First-principles data

## NaAlSe2 in I-42d, +0.8% uniaxial strain along [110]
r2SCAN results
electron effective mass m*: 0.24 m_e

## rhombohedral AuCl$_2$Li in R$\bar{3}$m
rVV10 results
electron effective mass m*: 0.59 m_e

## MgBeCd2Te4 in P3m1, on the lattice of MgBeZn2Te4
PBEsol+D3(BJ) results
electron effective mass m*: 0.14 m_e

## Li10SnP2S12 in P42mc
r2SCAN+SOC results
electron effective mass m*: 0.46 m_e

## tetragonal ordered In$_{0.25}$Sc$_{0.25}$Al$_{0.5}$N in I$\bar{4}$m2, in the unit cell of YScAl$_2$N$_4$
PBEsol results
electron effective mass m*: 0.19 m_e

## tetragonal B$_7$NP$_6$ in I$\bar{4}$m2
r2SCAN-L results
electron effective mass m*: 0.36 m_e

## orthorhombic CF$_4$ in Fdd2
GLLB-SC results
electron effective mass m*: 0.75 m_e

## orthorhombic C$_3$H$_5$N$_3$O$_8$ in Cmc2$_1$, at a pressure of 8 GPa
r2SCAN+D3(BJ) results
remark: doubtful
electron effective mass m*: 6.52 m_e

## ZnCdVN3 in Cm
r2SCAN results
electron effective mass m*: 0.89 m_e

## rhombohedral COS in R3m, +1% equibiaxial strain in (10$\bar{1}$0)
r2SCAN+D3(BJ) results
electron effective mass m*: 1.69 m_e

## orthorhombic BaKLaS$_3$ in Cmcm
r2SCAN results
remark: doubtful: the cell's symmetry or starting geometry may have kept it from a lower structure
electron effective mass m*: 0.80 m_e

## monoclinic BrI$_3$Ta in C2/m
optB88-vdW results
electron effective mass m*: 1.37 m_e

## monoclinic K$_2$LiNaO$_4$Pb in Cm
PBEsol results
electron effective mass m*: 0.40 m_e

## HgPbTe2 in P63mc
PBEsol results
electron effective mass m*: 0.10 m_e

## monoclinic BaO$_3$Sr$_2$ in C2/m
r2SCAN+D4 results
remark: doubtful
electron effective mass m*: 0.52 m_e

## tetragonal AtBi$_3$O$_4$ in P4/mmm
r2SCAN results
electron effective mass m*: 0.17 m_e

## triclinic C$_4$H$_6$N$_4$O$_3$Se$_2$ in P$\bar{1}$
r2SCAN+D3(BJ) results
electron effective mass m*: 2.74 m_e

## orthorhombic AlLiO$_6$Zr$_2$ in Pmm2
PBEsol results
electron effective mass m*: 0.54 m_e

## rhombohedral Cd$_2$MgTe$_7$Zn$_4$ in R3m, at a pressure of 4 GPa
PBEsol results
electron effective mass m*: 0.10 m_e

## monoclinic S$_3$Sb$_2$ in P2$_1$/m
r2SCAN+D3(BJ) results
electron effective mass m*: 0.31 m_e

## Sr2NiWO6 in I4/m, -2% uniaxial strain along [001]
r2SCAN results
remark: doubtful
electron effective mass m*: 0.95 m_e

## monoclinic AsKLiRb in P2$_1$/m
SOGGA results
electron effective mass m*: 0.14 m_e

## trigonal B$_2$CaF$_8$ in P$\bar{3}$m1, +1.6% equibiaxial strain in (0001), other strain components zero
LDA results
remark: doubtful: it relaxed to a cell whose proportions differ from the given one's by over 8%
electron effective mass m*: 0.97 m_e

## C6H4S4 in P-1, at 1 GPa
HSE06+D3(BJ) results
remark: doubtful
electron effective mass m*: 2.24 m_e

## triclinic C$_{10}$H$_{24}$Cu$_2$N$_4$O$_8$ in P$\bar{1}$, at a pressure of 2 GPa
rVV10 results
remark: not the ground state; doubtful: two programs disagree under rVV10
electron effective mass m*: 3.01 m_e

## orthorhombic In$_2$N$_6$Sc$_3$Y in Amm2, -3.6% equibiaxial strain in (001), other strain components zero
rSCAN results
remark: doubtful
electron effective mass m*: 0.38 m_e

## M'-type LuO$_4$Ta
BEEF-vdW results
electron effective mass m*: 2.09 m_e

## orthorhombic O$_6$SSb$_2$ in Ccce
r2SCAN results
electron effective mass m*: 0.63 m_e

## tetragonal Bi$_2$OSe$_2$ in P4/nmm, at a pressure of 2 GPa
r2SCAN+D3(BJ) results
electron effective mass m*: 0.18 m_e

## monoclinic C$_{34}$H$_{16}$ in P2$_1$/c, -2.25% equibiaxial strain in (001), other strain components zero
r2SCAN+D3(BJ) results
electron effective mass m*: 1.12 m_e

## tetragonal Al$_2$GeS in I$\bar{4}$2d, at a pressure of 4 GPa
HSE06 results
electron effective mass m*: 0.30 m_e

## hexagonal Kr in P6$_3$/mmc, at a pressure of 8 GPa
HSE06+D3 results
electron effective mass m*: 0.34 m_e
lab value: Kr (solid, Fm-3m) at ambient pressure: electron mass = 0.5 m_e (from Wannier series of methyl iodide impurity, impurity absorption spectra)